Simulation summary

Formula; System; Method; Remark; Result
O vacancy near the amorphous ZrO2/amorphous Al2O3 interface; distance to interface 2 = 3.1 Å, in a-Al2O3, Al coordination number 3; HSE; "one site in one model; the defect moves or rebonds away from this site"; "net spin moment (charge state +2) 0.00 μB; shortest distance across the vacancy, Al-Al (charge state +2) 3.06 Å"
B/SiO2 (one atom on a pristine free-standing hexagonal bilayer); at the transition state for permeation; rev-vdW-DF2 on r²SCAN+rVV10 geometries; -; net spin moment 1 μB
N dangling bond (backed by two Si and one Al) with Se in place of the N near the interface of Si3N4 on the polar faces of Al0.25Ga0.75N; 1.1 Å into the amorphous Si3N4 from interface 1, the metal face, (0001), of Al0.25Ga0.75N against Si3N4; HSE; one site in one model; "net spin moment (charge state 0) 0.00 μB; length of the Se atom's shortest bond, to Si (charge state 0) 2.267 Å; intrinsic atomic orbital (IAO) charge of the Se atom (charge state 0) -0.14 e"
one Ne atom on free-standing monolayer 1H-MoS2 with one S vacancy in the upper face; at the transition state for passing through; rev-vdW-DF2 on r²SCAN+rVV10 geometries; -; net spin moment 0.00 μB
O vacancy near the amorphous Al2O3/amorphous InGaZn4O7 interface; distance to interface 2 = 6.7 Å, in a-InGaZn4O7, nearest neighbors 1 × Ga, 1 × In, 1 × Zn; HSE; one site in one model; "net spin moment (charge state 0) 0.00 μB; shortest distance across the vacancy, Ga-Zn (charge state 0) 2.54 Å"
substitutional Mo on the W site with an adjacent H adatom in freestanding single-layer 2H-WS2; -; HSE; such sites, shapes and spins missed their lab check; "net spin moment (charge 0) 1 μB; distance from the Mo atom to its nearest neighbour, S (charge 0) 2.38 Å; Bader charge of the Mo atom (charge 0) 1.22 e; distance from the H atom to its nearest neighbour, S (charge 0) 1.38 Å; height of the H atom above the sheet's outer atomic plane (charge 0) 1.09 Å; Bader charge of the H atom (charge 0) 0.03 e"
Si dangling bond (backed by three N) near the interface of SiO2 on Si3N4; at a depth of 2.0 Å in amorphous Si3N4 from interface 1; HSE; one site in one model; "net spin moment (charge state -1) 0.00 μB; length of the Si atom's shortest bond, to N (charge state -1) 1.809 Å; intrinsic atomic orbital (IAO) charge of the Si atom (charge state -1) 0.58 e"
N vacancy near the interface of Si3N4 on polar GaN surfaces; GaN side of interface 2, the N-face (000-1) of GaN facing Si3N4, 6.0 Å in, 4 Ga neighbours; HSE; one site in one model; "net spin moment (charge state +3) 0.00 μB; shortest distance across the vacancy, Ga-Ga (charge state +3) 3.81 Å"
interstitial Ru atom in hydrogenated amorphous silicon containing 10 at.% hydrogen; charge q = +1, average of all cells; r²SCAN; "a learned potential made the glass; charge or spin leaves the guest in some cells"; "net spin moment (at the start of migration) 1 μB; distance from Ru to its nearest atom (at the start of migration) 2.10 Å; strain energy of the glass (at the start of migration) 1.57 eV"
C vacancy near the interface of SiO2 on 4H-SiC(11-20); in 4H-SiC, 3.8 Å from interface 1, site coordinated by 4 Si; HSE; one site in one model; "net spin moment (charge state +1) 1 μB; shortest distance across the vacancy, Si-Si (charge state +1) 3.01 Å; largest Hirshfeld spin of one atom, on Si (charge state +1) 0.20 μB"
V_Ga–H complex near the a-Al2O3/a-InGaZnO4 interface; at a depth of 2.2 Å in amorphous InGaZnO4 from interface 1; HSE; "one site in one model; the passivant doesn't stay bonded at the defect; its depth differs with its charge"; "net spin moment (charge state +3) 3 μB; length of the H atom's shortest bond, to O (charge state +3) 0.962 Å; intrinsic atomic orbital (IAO) charge of the H atom (charge state +3) 0.39 e; largest Hirshfeld spin of one atom, on O (charge state +3) 0.97 μB"
V_O near the interface of orthorhombic Hf0.5Zr0.5O2 with its (100) face on amorphous SiO2; distance to interface 2 = 2.1 Å, in a-SiO2, Si coordination number 2; HSE; one site in one model; "net spin moment (charge state +2) 0.00 μB; shortest distance across the vacancy, Si-Si (charge state +2) 3.93 Å"
a vacancy of Sb in free-standing monolayer antimonene (buckled honeycomb); -; HSE; "the spin is unsure; such sites, shapes and spins missed their lab check"; net spin moment (charge -1) 2 μB
one H2 molecule on free-standing pristine monolayer 1H-TaS2; at the equilibrium physisorption geometry; rev-vdW-DF2; the molecule can also react with the sheet; net spin moment 0.00 μB
single H atom on free-standing single-layer 1H-WS2 with a monovacancy in the upper S plane; where it lands from below; rev-vdW-DF2 on r²SCAN+rVV10 geometries; -; net spin moment 1 μB
O vacancy whose neighbors include 2 N in place of 2 O, near the interface of a-SiO2 on a-InGaZnO4; at a depth of 1.3 Å in amorphous InGaZnO4 from interface 1; HSE; one site in one model; "net spin moment (charge state +4) 2 μB; largest Hirshfeld spin of one atom, on N (charge state +4) 0.76 μB"
aluminum atom replacing gallium in a free-standing GaS monolayer; -; HSE; such sites, shapes and spins missed their lab check; "net spin moment (charge +2) 0.0 μB; distance from the Al atom to its nearest neighbour, S (charge +2) 2.17 Å; Bader charge of the Al atom (charge +2) 2.28 e; net spin moment (charge +1) 1 μB; distance from the Al atom to its nearest neighbour, S (charge +1) 2.24 Å; Bader charge of the Al atom (charge +1) 2.07 e"
an O vacancy with added Cl near the interface of amorphous Al2O3 on bixbyite In2O3(001); 7.3 Å into the bixbyite In2O3 from interface 1; HSE; one site in one model; "net spin moment (charge state +1) 0.00 μB; length of the Cl atom's shortest bond, to In (charge state +1) 2.405 Å; intrinsic atomic orbital (IAO) charge of the Cl atom (charge state +1) -0.07 e"
H interstitial near SiO2 on both polar faces of GaN; a-SiO2 on N-face GaN(000-1), interface 2, 3.9 Å into the a-SiO2, 1 O neighbours for q = +1, 1 Ga for q = -1; HSE; one site in one model; "net spin moment (charge state -1) 0.00 μB; length of the H atom's shortest bond, to Ga (charge state -1) 1.542 Å; intrinsic atomic orbital (IAO) charge of the H atom (charge state -1) -0.17 e"
adatom of H on the S face on free-standing monolayer WSSe (Janus 2H); -; HSE; "the same atoms are lower as another defect; such sites, shapes and spins missed their lab check"; "net spin moment (charge +1) 0.0 μB; distance from the H atom to its nearest neighbour, S (charge +1) 1.35 Å; height of the H atom above the sheet's outer atomic plane (charge +1) 1.25 Å; Bader charge of the H atom (charge +1) 0.10 e; net spin moment (charge 0) 1 μB; distance from the H atom to its nearest neighbour, S (charge 0) 1.40 Å"
an N vacancy near the interface of Si4O5N2 on Si(001); 3.0 Å into the amorphous Si4O5N2 from interface 2, at a site bonded to 3 Si; HSE; one site in one model; "net spin moment (charge state 0) 1 μB; shortest distance across the vacancy, Si-Si (charge state 0) 2.34 Å; largest Hirshfeld spin of one atom, on Si (charge state 0) 0.70 μB"
a Si dangling bond (backed by two O and one Si) near the interface of SiO2 on Si(111); 1.4 Å into the amorphous SiO2 from interface 1; HSE; one site in one model; "net spin moment (charge state +1) 0.00 μB; length of the Si atom's shortest bond, to O (charge state +1) 1.587 Å; intrinsic atomic orbital (IAO) charge of the Si atom (charge state +1) 1.38 e"
O2 on Se's site in free-standing monolayer 2H-WSe2; -; HSE; such sites, shapes and spins missed their lab check; "net spin moment (charge 0) 0.0 μB; net spin moment (charge -1) 1 μB"
hydrogen interstitial near the heterointerface of an amorphous Al2O3 film on amorphous In3GaZn2O8; depth of 2.5 Å in amorphous In3GaZn2O8 from interface 1, 1 O neighbor(s) in charge state +1, 1 O neighbor(s) in charge state -1; HSE; "one site in one model; the H stays a proton, with its electrons on the stack's own atoms"; "net spin moment (charge state -1) 0.00 μB; length of the H atom's shortest bond, to O (charge state -1) 0.977 Å; intrinsic atomic orbital (IAO) charge of the H atom (charge state -1) 0.37 e"